Calculated properties

Ge vacancy (V_Ge) near the interface of a coherent Si0.5Ge0.5 film on Si(001), 0.7 Å from interface 1 on the Si0.5Ge0.5 side, at a site with 1 Ge and 3 Si nearest neighbours | r²SCAN (remark: one site in one model; shallow levels aren't counted; a nearby site is lower; a lower state of another sort isn't counted; includes a wider rearrangement of the stack) | stable charge with the Fermi level at the VBM of Si0.5Ge0.5: 0.00 e | stable charge with the Fermi level at the CBM of Si0.5Ge0.5: -2 e